First-principles data

compound  space group  system  method  remark  result  measured
Bi1 N2 Sc1  No. 12  -  r2SCAN  -  calculated Eg 0.6 eV  -
Cd2 Hg3 Se3 Te2  No. 160  -  MACE-MPA-0 (machine-learned potential)  -  polycrystalline shear modulus in the Voigt-Reuss-Hill approximation 13.29 GPa; Hill-averaged Young's modulus 35.63 GPa; elastic modulus C11 60.38 GPa; elastic modulus C12 28.87 GPa; elastic modulus C13 23.32 GPa; elastic modulus C33 62.98 GPa  -
Ni1 Pd1  No. 221  -  LDA  -  electronic DOS in a window of about ±0.2 eV centered on the Fermi energy 1.699 states/eV per atom; average electron speed at the Fermi level 2.627 10⁵ m/s; DOS spin polarization near EF -53.09 %; largest local spin magnetic moment μ_spin 0.730 Bohr magnetons  -
Ba2 O6 Ti1 Zr1  No. 123  under uniaxial strain of +1.5% in the [110] direction  PBEsol  -  volume 14 Å³ per atom  -
Co1 Ge4 Ir1 Ni2  No. 6  -  MACE-MPA-0 (machine-learned potential)  -  polycrystalline shear modulus in the Voigt-Reuss-Hill approximation 59.13 GPa; Hill-averaged Young's modulus 155.4 GPa; Poisson's ratio from the Hill-averaged bulk and shear moduli 0.314; aggregate compressional wave velocity VP 4.763 km s⁻¹; transverse wave speed cT in a polycrystalline solid 2.479 km s⁻¹; Debye temperature (elastic) 340.9 K  -
Si5 Ta2 Ti2 Zr1  No. 160  -  PET-OMAD-S (machine-learned potential)  -  bulk elastic modulus 131 GPa  -
Mn1 Ni1  No. 187  -  r²SCAN+rVV10  not the ground state; doubtful  electronic DOS in a window of about ±0.2 eV centered on the Fermi energy 1.406 states/eV per atom; average electron speed at the Fermi level 2.834 10⁵ m/s  -
Bi1 Sb1 Se3  -  sheet, uniaxial strain of +2% parallel to the shortest primitive vector, no Poisson relaxation  LDA  -  calculated minimum direct band gap 1.049 eV  -
ceria (CeO2)  -  under biaxial strain of -0.5% in the (001) plane  PBEsol  -  strain energy Es 0.993 meV per atom; direction-averaged in-plane stress σip (positive for tension) -2.030 GPa  -
ScGaBi2O6  R3  -  PBE  -  volume 13 Å³ per atom  -
Al2 Ga1 In2 P5  No. 8  -  SCAN  -  harmonic average of the effective mass of holes over crystal directions 0.278 m₀  -
Hf1 O4 Ti1  No. 125  under biaxial strain of -1.6% in the (001) plane  PBEsol  doubtful  harmonic average of the effective mass of holes over crystal directions 2.844 m₀; strain energy Es 8.118 meV per atom  -
Se2 Te2 V1 W1  No. 156  -  PBE+D3(BJ)  -  calculated Eg 0.0 eV  -
K2CuBiBr6  Fm-3m  at 1 GPa  PBE  -  a-axis lattice constant 10.92 Å; volumetric mass density 4.231 g cm⁻³; mean nearest-neighbour distance 2.884 Å; d_min(Cu–first shell) 2.608 Å; largest Cu–ligand distance in the first coordination shell 2.608 Å; ΔV/V0 -3.562 %  -
N3 Nb2 Zr1  No. 139  -  PBEsol  -  volume 11 Å³ per atom  -
fcc Ni  -  -  PBEsol  doubtful  bulk elastic modulus 231 GPa  bulk modulus = 186 GPa (fcc)